Compound, Symmetry, Method, Remark, Result
Ga2SiTe, P3m1, PBE+D3(BJ), without LO-TO splitting, highest optical phonon frequency at Γ 383 cm⁻¹
TlYO3, R32, DFT (r2SCAN), -, C13 101.7 GPa; C33 166.1 GPa; C44 39.69 GPa; ν (Hill average) 0.360; longitudinal wave velocity of the polycrystalline aggregate 5.052 km/s; polycrystalline shear wave velocity 2.360 km/s